Simulation summary

* SrMgGa (space group C2/m): r²SCAN second-order elastic constant C46 6.0 GPa
* CaInF5 (space group C2/c): r²SCAN second-order elastic constant C46 -7.1 GPa
* PdAu3Zn (space group P-1): r²SCAN second-order elastic constant C45 12.4 GPa, second-order elastic constant C46 -2.4 GPa, second-order elastic constant C56 -0.6 GPa
* Mn2Te3 (space group P21/m): r²SCAN second-order elastic constant C46 2.6 GPa
* AgTi4S8 (space group C2/m): r²SCAN second-order elastic constant C46 -1.1 GPa
* AgMnO4 (silver(I) permanganate) (space group P21/c): r²SCAN second-order elastic constant C44 11.6 GPa, second-order elastic constant C55 15.8 GPa, second-order elastic constant C66 17.4 GPa, second-order elastic constant C15 -8.4 GPa, second-order elastic constant C25 -6.4 GPa, second-order elastic constant C35 -1.3 GPa
* Mg3Ni5O8 (space group R-3m): r2SCAN+U second-order elastic constant C11 349 GPa, second-order elastic constant C12 114 GPa, second-order elastic constant C13 115 GPa, second-order elastic constant C33 337 GPa, second-order elastic constant C44 119 GPa, second-order elastic constant C14 -3.5 GPa
* C26H28CoN4O12 (space group P-1): r2SCAN+rVV10 second-order elastic constant C44 14.1 GPa, second-order elastic constant C55 9.7 GPa, second-order elastic constant C66 21.0 GPa, second-order elastic constant C14 7.0 GPa, second-order elastic constant C15 -1.5 GPa, second-order elastic constant C16 -6.5 GPa
* Ni2CoSe6 (space group C2/m): r2SCAN+rVV10 (remark: elastically unstable) second-order elastic constant C46 4.0 GPa
* Ni2PdZn8 (space group C2/m): r²SCAN second-order elastic constant C44 76.0 GPa, second-order elastic constant C55 29.6 GPa, second-order elastic constant C66 83.6 GPa, second-order elastic constant C15 -7.6 GPa, second-order elastic constant C25 15.7 GPa, second-order elastic constant C35 4.2 GPa
* Nb3C2 (space group Fddd): r²SCAN second-order elastic constant C44 127 GPa, second-order elastic constant C55 111 GPa, second-order elastic constant C66 121 GPa
* ScHfInAl (space group P4mm): r²SCAN second-order elastic constant C11 140 GPa, second-order elastic constant C12 63.4 GPa, second-order elastic constant C13 69.2 GPa, second-order elastic constant C33 143 GPa, second-order elastic constant C44 75.8 GPa, second-order elastic constant C66 44.4 GPa